Task: estimate the RPBE//r²SCAN+rVV10 result for the reaction Ga(CH3)3(g) → Ga(CH3)2* + CH3* (dissociative adsorption; Ga(CH3)2 goes to the N atom and CH3 to the Ga atom) at two bonded surface atoms (bare Ga and bare N) on clean (101̄0)-oriented In₀.₂₅Ga₀.₇₅N surface (cell cross-section 1.39 nm² parallel to the surface) (remark: r2SCAN+rVV10 missed its lab check on barriers; a barrierless path may exist; one random arrangement of the alloy; the saddle may be that of another motion).
Answer: activation energy from the adsorbed state 0.04 eV, saddle-point energy relative to the separated reactants -0.36 eV and reverse activation energy 0.90 eV

Q: What does r²SCAN+rVV10 give for the ligand transfer F* + AlCl3 → Cl* + AlFCl2, which hands Cl to a top Li atom (originally bonded to 5 F) on LiF(100) (1.18 nm² cell) (remark: this method missed its lab check on barriers; a higher saddle may lie on the way; a lower path may exist)?
A: The activation energy from the adsorbed state is 0.94 eV, the transition-state energy vs. reactants at infinite separation is -0.94 eV, the reverse barrier from the adsorbed products is 0.83 eV and the Ea,overall (largest rise from any state to a later one, incl. desorption) is 1.94 eV.

Q: What does ωB97M-V//r²SCAN+rVV10 give for the reaction O-H* + O-SiMe2Cl* → (O)2SiMe2* + HCl (later ligand exchange; following O-H* + SiMe2Cl2 → O-SiMe2Cl* + HCl; the grafted Si is bonded to one O of the surface) on a-SiO₂ with 4.1 OH/nm² (cell cross-section 1.45 nm² parallel to the surface) (remark: r2SCAN+rVV10 missed its lab check on barriers; one patch of a glass that a learned potential made)?
A: The activation barrier is 1.31 eV and the reverse barrier from the adsorbed products is 1.06 eV.

Q: What does HSE06-D3(BJ)//r²SCAN+rVV10 with a ωB97M-V cluster correction give for the reaction Si-N-H* + AlCl3 → Si-N-AlCl2* + HCl (next cycle's ligand exchange; following N-H* + SiCl4 → N-SiCl3* + HCl and then N-SiCl3* + NH3 → N-SiCl2(NH2)* + HCl and then N-SiCl2(NH2)* + NH3 → N-SiCl(NH2)2* + HCl and then N-SiCl(NH2)2* + NH3 → N-Si(NH2)3* + HCl; the grafted Si is bonded to one NH of the surface) on β-phase Si₃N₄(0001) at coverages of 6.0 NH₂ nm⁻² and 6.0 NH nm⁻² (calculated in a cell of 1.50 square nanometers) (remark: r2SCAN+rVV10 missed its lab check on barriers)?
A: The activation energy from the adsorbed state is 0.88 eV, the relative energy of the TS (separated reactants = 0) is -1.64 eV, the reverse barrier from the adsorbed products is 0.08 eV and the overall ΔE‡ including the desorption step (greatest rise from any state to any that follows it) is 1.07 eV.